DFT results

We ran r2SCAN on Ba₂Sr₃P₃H (space group C2/m) and found that its volume is 29.0 Å³/atom.
We ran rev-vdW-DF2 on MgHf₂N₂S₂ (space group R3̄m) and found that its formation energy is -1.78 eV/atom.
When Ta₂VRe₂ (space group I4/mmm) is calculated with r2SCAN, the density is 16.74 g/cm³, the energy above competing phases is 67 meV/atom, the cohesive energy is 7.43 eV/atom and the states at Fermi level is 0.28 per eV per atom.
When ordered Sn₀.₅Ge₀.₅Te (space group R3m) (temperature: 300) is calculated with derived from AMSET without the carriers' screening of phonons (r²SCAN's bands fitted to HSE06's, with spin-orbit coupling), and from the phonons' Boltzmann equation (r²SCAN), the peak figure of merit with holes at 900 K for the lattice scaled from 300 K is 1.81.
We ran r2SCAN on SnGe₂N₄ (space group R3̄m) and found that its bulk modulus is 98 GPa.
We ran OFR2 on cubic inverse Heusler Mn₂IrGa and found that its calculated band gap is 0.00 eV.
We ran DD-r²SCANH with spin-orbit coupling on LiAg₂SbSeS₃ (space group P1) and found that its excess of the least direct gap over the band gap by DD-r2SCANH is 0.00 eV.
We ran r²SCAN+rVV10 on Cu₂AuTaTe₄ (space group Pma2) and found that its formation energy is -0.27 eV/atom.
We ran HSE06 on Li₃Zr₃TiNi₄In₃Pb (space group Cm) and found that its formation energy is -0.42 eV/atom.
When a (213̄0)-oriented surface of Zr₅Al₃C (space group P6₃/mcm) is calculated with r2SCAN, the work function is 4.44 eV.
When a (001)-oriented surface of GdBiCr₂O₆ (space group Pmc2₁) is calculated with r2SCAN, the surface energy is 1.45 J/m2.
When PbSn₃O₈ (space group P2/m) is calculated with G0W0 from r²SCAN (with r²SCAN's spin-orbit coupling added), the calculated least direct gap by G0W0 with spin-orbit coupling is 2.22 eV and the calculated excess of the least direct gap over the band gap by G0W0 with spin-orbit coupling is 0.00 eV.
We ran r2SCAN on ordered Ge₀.₇₅Si₀.₂₅ (space group P4̄m2) (temperature: 300) and found that its lattice thermal conductivity in its best direction at 300 K by the Boltzmann equation in r2SCAN is 57.76 W/(m K), its mean lattice thermal conductivity with one isotope of each element at 300 K by the Boltzmann equation in r2SCAN is 64.01 W/(m K), its share of the heat-carrying phonons' scattering that is by four-phonon collisions at 300 K by the Boltzmann equation in r2SCAN is 6.9 %, its free path beyond which half of the heat is carried at 300 K by the Boltzmann equation in r2SCAN is 428.4 nm, its lattice thermal conductivity along a at 300 K by the Boltzmann equation in r2SCAN is 57.76 W/(m K) and its lattice thermal conductivity along b at 300 K by the Boltzmann equation in r2SCAN is 57.76 W/(m K).
We ran r²SCAN+rVV10 on Cs₂Tl₂PdSn₂Te₉ (space group P4₂/mcm) and found that its shear modulus is 14 GPa and its Young's modulus is 34 GPa.
When NaSbSe₂ (space group R3̄m) is calculated with HSE06, the calculated band gap is 1.15 eV. Experiment gives NaSbSe2 (Fm-3m) a band gap of 1.3 eV (298 K, approximate).
When TlCuCd2Sb2Se6 (space group I-42m) (temperature: 300) is calculated with HSE06, the lattice thermal conductivity along c at 300 K by the Boltzmann equation in HSE06 is 0.28 W/(m K).